First-principles data

compound; space group; functional; theoretical bandgap energy [eV]
monoclinic BiCaSe₂Br; C2/m; DFT-HSE06; 2.26
monoclinic Al₂Ca₄Si₂O₁₁; Cc; DFT-r2SCAN; 5.56
monoclinic GaAuZnSe₃; Cm; r2SCAN+rVV10; 0.00
monoclinic TcCr₂S₄; C2/m; DFT-r2SCAN; 0.21
tetragonal Bi₃Sr₇O₂; I4/mmm; r2SCAN+rVV10; 0.00
cubic RhNa₃F₆; Fm-3m; DFT-HSE06; 4.64
trigonal Ti₄Li₂O₉; P-3c1; DFT-HSE06; 4.62
orthorhombic TlNa₃O₂; Pnma; DFT-HSE06; 2.72